First-principles data

Crystal  Symmetry  System  Theory  Result
LaScN₂  No. 129  spin-restricted  r2SCAN  E_form -1.70 eV atom⁻¹
Ag₂BiZn₂AlTe₂O₁₂  No. 142  temperature: 300  Boltzmann equation in r²SCAN  mean phonon thermal conductivity at 300 K calculated with the r2SCAN functional 1.7 W/mK; lowest directional κL at 300 K (r2SCAN, phonon BTE) 1.40 W/mK; κL,max/κL,min at 300 K (r2SCAN, BTE) 1.31; mean relative phonon linewidth at 300 K (r2SCAN) 3.7 %; r2SCAN BTE coherent share of κ_lat at 300 K 33.19 %